MgCdHg₃ZnTe₆ (P1, triclinic), +2.4% uniaxial deformation along [010] | DFT (r2SCAN) | largest Mg–ligand distance in the first coordination shell: 2.807 Å | average lateral strain: -0.769 %
magnesium chromium oxide (MgCrO₄) (Cmcm, orthorhombic), +1% uniaxial deformation along [001] | DFT (PBEsol) | largest Mg–ligand distance in the first coordination shell: 2.107 Å | average lateral strain: -0.172 %
MgTiGeO₅ (Amm2, orthorhombic), +3% equibiaxial strain in (100) | DFT (PBEsol) | largest Mg–ligand distance in the first coordination shell: 2.239 Å | strain along the (100) plane normal: -1.962 %
MgCd2ZnO4 (Cm), -1.5% uniaxial strain along [100] | DFT (PBEsol) | largest Mg–ligand distance in the first coordination shell: 2.042 Å | average lateral strain: 0.618 %
MgSnGe₂Sb₄ (Cm, monoclinic), +3% uniaxial deformation along [010] | DFT (r2SCAN) | largest Mg–ligand distance in the first coordination shell: 3.487 Å | average lateral strain: -0.732 %
Mg5Cd2O7 (C2/m), -2% biaxial strain in the (001) plane | DFT (PBEsol) | largest Mg–ligand distance in the first coordination shell: 2.246 Å | strain along the (001) plane normal: 1.539 %
Mg₃FeSi₂O₈ (Pmc2₁, orthorhombic), +0.75% uniaxial deformation along [010] | DFT (r2SCAN) | largest Mg–ligand distance in the first coordination shell: 2.207 Å | average lateral strain: -0.198 %
MgZnW2O8 (P2), +1% biaxial strain in the (001) plane | DFT (PBE) | largest Mg–ligand distance in the first coordination shell: 2.219 Å | strain along the (001) plane normal: -0.718 %
MgZn2O3 (Cm), -2% biaxial strain in the (001) plane | DFT (PBE) | largest Mg–ligand distance in the first coordination shell: 1.990 Å | strain along the (001) plane normal: 1.877 %
magnesium manganese fluoride (MgMnF₄) (Cmmm, orthorhombic), +3% uniaxial deformation along [010] | DFT (PBE) | largest Mg–ligand distance in the first coordination shell: 2.062 Å | average lateral strain: -0.428 %
ordered Mg₀.₂₅Zn₀.₇₅O (Pmm2, orthorhombic), at a pressure of 5 GPa | DFT (PBEsol) | largest Mg–ligand distance in the first coordination shell: 1.946 Å | volumetric change: -3.305 %
magnesium tin zinc oxide (MgSnZn₂O₄) (C2/m, monoclinic), at a pressure of 12 GPa | DFT (r2SCAN) | largest Mg–ligand distance in the first coordination shell: 2.095 Å | volumetric change: -9.250 %
ordered Mg₀.₄Zn₀.₆O (Imm2, orthorhombic), -3% equibiaxial strain in (010) | DFT (r2SCAN) | largest Mg–ligand distance in the first coordination shell: 1.957 Å | strain along the (010) plane normal: 2.954 %
thortveitite-type Mg₂As₂O₇, -1.6% uniaxial deformation along [100] | DFT (PBEsol) | largest Mg–ligand distance in the first coordination shell: 2.137 Å | average lateral strain: 0.533 %
magnesium cadmium zinc oxide (MgCdZnO₃) (Cm, monoclinic), +1% equibiaxial strain in (001) | DFT (r2SCAN) | largest Mg–ligand distance in the first coordination shell: 2.028 Å | strain along the (001) plane normal: -1.205 %
alpha-PbO2-type MgH₂, +1% equibiaxial strain in (001) | DFT (PBE) | largest Mg–ligand distance in the first coordination shell: 2.017 Å | strain along the (001) plane normal: -0.532 %